| compound | symmetry | case | functional | energy in RPBE above the mixture of its competing phases [meV per atom] |
|---|---|---|---|---|
| Hg1 Ni1 | Pm3̄m | compare: mixture | RPBE against the same mixture | 240 |
| B16 Li5 Nd1 O28 | P1 | compare: mixture | RPBE against the same mixture | 19 |
| TaNb2O3 | P4/mmm | compare: mixture | RPBE against the same mixture | -2 |
| Ga2 Lu1 Mg2 | I4/mmm | compare: mixture | RPBE against the same mixture | 50 |
| Li3Cu2SbO6 | C2/m | compare: mixture | RPBE against the same mixture | 50 |
| C4 Th1 | C2/m | compare: mixture | RPBE against the same mixture | 118 |
| Be2 Zr1 | P6/mmm | compare: mixture | RPBE against the same mixture | 18 |
| BaGe(BO3)2 | R-3 | compare: mixture | RPBE against the same mixture | 34 |
| CaY2C6 | C2/m | compare: mixture | RPBE against the same mixture | 75 |
| K₂Se₅ (potassium pentaselenide) | Cmcm | compare: mixture | RPBE against the same mixture | 13 |
| Li2 Sn5 | P4/mbm | compare: mixture | RPBE against the same mixture | 20 |
| NaZnNi2O4 | C2/m | compare: mixture | RPBE against the same mixture | 61 |
| BaCu2Sn2 | C2/m | compare: mixture | RPBE against the same mixture | 5 |
| B6 Rh1 Ru3 | P6̄m2 | compare: mixture | RPBE against the same mixture | 38 |
| Al1 Na2 Si1 | P4/nmm | compare: mixture | RPBE against the same mixture | 24 |
| Ag1 Al1 | P2₁3 | compare: mixture | RPBE against the same mixture | 40 |